Simulation summary

* ordered Tl2Se2.5Te0.5 (I4/m, No. 87): HSE06 calculated band gap 0.0 eV
* LaKSeTe (R3m, No. 160), at the lattice parameters of LaTlSeTe: PET-OMat-S (machine-learned potential) bulk modulus 30 GPa
* AuNi2In2 (I4mm, No. 107): HSE06 (remark: doubtful: it relaxed to a cell whose proportions differ from the given one's by over 8%) formation energy 0.1 eV per atom
* VTe2 (R3m), at 1 GPa: HSE06+D3(BJ) magnetic moment 0.3 μB per atom